Computed values

[DFT-PBEsol] cubic Ir in Fm-3m, no. 225, random distribution of Mg on the Ir sublattice, c = 2.9/100 per lattice site: minimum Mg–Mg nearest-neighbor distance = 2.74 Å, minimum interatomic distance r_min for Mg-Ir pairs = 2.68 Å, minimum Ir–Ir nearest-neighbor distance = 2.65 Å